Q: What does PET-OMat-S (machine-learned potential) give for ScCu2Sn3 (P6/mmm)?
A: The lowest ω_opt(Γ) (< 0 if imaginary) is -70.42 cm⁻¹.

Q: What does HSE06 hybrid DFT give for LaScPt2 (Amm2) (on the lattice of LaYPt2)?
A: The theoretical energy band gap is 0.00 eV.

Task: estimate the DFT-LDA result for Sr3InO (Pm-3m).
Answer: B0 48 GPa

Task: estimate the r2SCAN meta-GGA result for rock-salt LaO (Fm-3m) (-3% biaxial strain in the (001) plane).
Answer: in-plane ρ0 × λ (⊥ c) 8.363 10⁻¹⁶ Ω m², c-axis resistivity–mean free path product 8.717 10⁻¹⁶ Ω m², energy difference ΔE with respect to the unstrained lattice 31.85 meV/atom and mean in-plane stress σ∥ (positive = tensile) -10.86 GPa

Task: estimate the PET-MAD-S 1.6 (machine-learned potential) result for ordered Ta0.5Nb0.5Bi (Pmm2) ((010) plane strained biaxially by +1%).
Answer: lowest ω_opt(Γ) (< 0 if imaginary) 40.40 cm⁻¹

Task: estimate the optB88-vdW result for TiNbVW (F-43m) ((001) plane strained biaxially by +1.5%).
Answer: DOS within ~0.2 eV of EF 1.721 states/eV per atom, average band velocity magnitude at EF 3.691 10⁵ m/s, energy difference ΔE with respect to the unstrained lattice 5.700 meV/atom and mean in-plane stress σ∥ (positive = tensile) 3.470 GPa

Measurements on unstrained Mg2GeO4 (spinel, Fd-3m) find a refractive index of 1.768 (at 589 nm).
Q: What does HSE06+BSE give for magnesium orthogermanate (Cmc21) (constrained to the Mg2SiO4 lattice)?
A: The RI at 589 nm (incl. excitons) is 1.893.

Q: What does N12 give for Sc3IrGa2Al3 (P-62m)?
A: The E_form is -0.85 eV per atom.

Q: What does HSE06 hybrid DFT give for Zr3C2 (P-3m1) ((11-20) plane strained biaxially by +1.5%)?
A: The V/N is 15.9 Å^3/atom.

Q: What does HSE06 hybrid DFT give for ZnGa2SnAs4 (I-42m)?
A: The effective mass of electrons is 0.05 mₑ.

Task: estimate the r2SCAN+SOC result for Co3PtN (Pm-3m) ((001) plane strained biaxially by -2%).
Answer: DOS within ~0.2 eV of EF 0.794 states/eV per atom, highest spin magnetic moment among all atomic sites 1.792 μB and maximum absolute m_orb over all atomic sites 0.094 μB

Q: What does SevenNet-l3i5 (machine-learned potential) give for HgMg3S2Te2 (P3m1) (remark: without LO-TO splitting)?
A: The highest optical phonon frequency at Γ is 331 cm⁻¹.

Q: What does AM05 give for ordered Mg0.75Zn0.25O (Cmmm)?
A: The V/N is 9.6 Å^3/atom.

Q: What does MN15 give for ZrOSe (P4/nmm)?
A: The theoretical energy band gap is 2.96 eV.

Q: What does DFT (PBEsol) give for PtAgZn6 (P-6m2)?
A: The lowest ω_opt(Γ) (< 0 if imaginary) is 75.76 cm⁻¹.

Q: What does r2SCAN meta-GGA give for Li3SbSe3S (Cm)?
A: The maximum zone-centre phonon frequency ω_max of the modelled cell is 377.7 cm⁻¹ and the formation energy referenced to the I-42m phases of Li3SbS4 and Li3SbSe4 is 1.162 meV/atom.